First-principles data

ordered CGe0.4Si0.6 [No. 160]
functional: PET-OMAD-S (machine-learned potential)
atomic volume: 11.0 Å^3/atom

CaCuP [No. 194]
functional: AM05
softest optical mode frequency at q = 0 (negative if unstable): 106.0 cm⁻¹

SnSiGe5C [No. 8]
functional: DFT (r2SCAN)
mean Si NN distance: 2.372 Å
mean Ge NN distance: 2.201 Å

Zr2InC [No. 166]
functional: DFT (r2SCAN)
density of states N(E) averaged over approximately EF ± 0.2 eV: 0.260 states/eV per atom
mean magnitude of the group velocity on the Fermi surface: 5.916 10⁵ m/s
direction-averaged ωp: 3.978 eV
basal-plane Drude plasma energy ħω_p: 4.596 eV
intraband plasma energy for polarisation parallel to the c axis: 2.287 eV
mean ρ0 × λ over crystal directions: 20.32 10⁻¹⁶ Ω m²

Na2BaSrP2 [No. 115]
functional: PET-OMAD-S (machine-learned potential)
remark: without LO-TO splitting
highest-frequency Γ mode without LO–TO splitting: 220 cm⁻¹

Nb2Mo4IrPt [No. 6]
functional: DFT (r2SCAN)
density of states N(E) averaged over approximately EF ± 0.2 eV: 1.023 states/eV per atom

SrYAl2 [No. 38]
functional: WC
remark: doubtful: it includes the strain energy of another functional's geometry
formation energy from the elements: -0.23 eV/atom

CuAuCdGeS3Te [No. 1]
functional: hybrid DFT (HSE06)
atomic volume: 23.4 Å^3/atom

2H-aluminium phosphide, under biaxial strain of +0.8% in the (0001) plane
functional: DFT (r2SCAN)
εzz (z normal to the (0001) plane): -0.368 %

Zr4TiGa [No. 123]
functional: PET-OMat-S (machine-learned potential)
formation energy from the elements: -0.13 eV/atom

Ta2Nb2Ru [I4/mmm]
functional: r²SCAN-L
density of states N(E) averaged over approximately EF ± 0.2 eV: 0.607 states/eV per atom

BaSr2CaSe4 [P2/m], -3% uniaxial strain along [100]
functional: PET-OMAD-S+D3(BJ) (machine-learned potential)
E_strained − E_unstrained: 4.617 meV atom⁻¹
uniaxial stress (+ tensile, − compressive): -1.664 GPa

La2InSi [No. 123]
functional: DFT (PBEsol)
Debye temperature from elastic constants: 240.3 K

Al8P3As4Sb [No. 6]
functional: DFT (PBEsol)
computed bandgap: 0.61 eV

MgSnN2 [I-42d]
functional: DFT (PBEsol)
bulk modulus K: 128 GPa

SrAgO2 [No. 12]
functional: hybrid DFT (HSE06)
computed bandgap: 1.89 eV